formula	case	functional	remark	result
beta-Ga₂O₃	Be_Ga-Ti_Ga associate, energetically preferred configuration in each charge state	DD-r2SCAN	the supercell may bias an open shell's anisotropy; not checked against measurements	biaxial strain coefficient of the formation energy ((001) plane, tensile strain positive) in charge state -1, Fermi energy at the valence-band maximum 31 meV/%; dE_f/dε (uniaxial stress ∥ [100], tensile ε > 0, q = -1, EF = E_VBM) 5 meV/%
monoclinic ZrO₂	Ge_Zr-Nb_Zr associate, energetically preferred configuration in each charge state	DFT-HSE06	the supercell may bias an open shell's anisotropy; not checked against measurements	biaxial strain coefficient of the formation energy ((001) plane, tensile strain positive) in charge state -2, Fermi energy at the valence-band maximum -163 meV/%; dE_f/dε (uniaxial stress ∥ [100], tensile ε > 0, q = -2, EF = E_VBM) -126 meV/%